First-principles data

With r2SCAN+rVV10 with HSE06 band edges, we obtain for B on Ge's site in α-GeTe (R3m) (remark: spin-orbit coupling matters here, and is left out; this method missed its lab check) a transition level above valence band (+1/0) of 0.35 eV and a transition level below conduction band (+1/0) of 0.37 eV.

With r2SCAN+rVV10//rev-vdW-DF2, we obtain for splitting of AlH(CH$_{3}$)Cl* into AlHCl* + CH$_{3}$* on the mixed aluminum/nickel-terminated NiAl(110) surface (remark: this method puts whole depositions too far uphill) a reaction energy (each species adsorbed separately) of 0.51 eV.

Calculations on polar Pca2₁ ZrO$_{2}$ containing Gd on 6.25% of cation sites together with compensating O-site vacancies on 1.56% of O sites ((001) film at 0% biaxial strain, one quasi-random Zr30Gd2O63 cell, single domain, axis 1 the long one and 3 along the polarization as counted from fluorite) with DFT (PBEsol) (remark: not checked against measurements) yield a piezoelectric constant d33,f of a clamped film (along its normal) of -3.20 pm/V.

Calculations on an O atom (bonded to 1 In, 2 Ga and 1 Zn; to 1 In, 1 Ga and 1 Zn without the defect; 3.25 Å from the defect) at interstitial H (charge -1; as a hydroxyl; nearest metals Ga at 2.5 Å, In at 2.7 Å, Zn at 3.0 Å, In at 3.4 Å and In at 3.5 Å) in amorphous InGaZnO$_{4}$ quenched at 270 K/ps with r2SCAN meta-GGA (remark: not checked against measurements; a learned potential made the glass; it may ionize in a larger cell; metals trap two of the electrons, and in HSE06 such forms are almost never as stable as charge +1; without the cell's charged background, about 0.2 eV higher per unit of positive charge; with the core hole its sign may differ) yield an initial-state O 1s binding-energy shift (relative to its element's mean in the defect-free film) of 0.26 eV and an initial-state O 1s binding-energy shift (relative to the same atom without the defect) of 0.59 eV.